Task: estimate the r2SCAN+rVV10 result for an unsupported 12-cation-layer (101) slab cleaved from ferroelectric o-Hf0.5Zr0.5O2 (Pca21) (polar axis c, Hf and Zr in alternate planes, 1×2 cell, with 1 × (O²⁻ added on the positive face and O²⁻ taken off on the negative face) per 74 Å² cell) (remark: not checked against measurements).
Answer: surface stress σ_s parallel to the 5.04 Å side of the cell (+ tensile, − compressive) -1.03 N/m, surface stress perpendicular to the 5.04 Å cell edge (tensile positive) 5.19 N/m and absolute shear surface stress along the 5.04 Å lattice vector 0.11 N/m